Computed values

Q: What does DFT (LDA) give for Sr3CaO12 (C2) (remark: doubtful: it includes the strain energy of another functional's geometry)?
A: The alloy formation enthalpy from the Aea2 parent compounds SrO₃ and CaO₃ is 1.417 meV/atom.

Q: What does DFT-r2SCAN give for ordered Sr₀.₅Ca₀.₅O₃ (C2, monoclinic)?
A: The alloy formation enthalpy from the Aea2 parent compounds SrO₃ and CaO₃ is 0.237 meV/atom.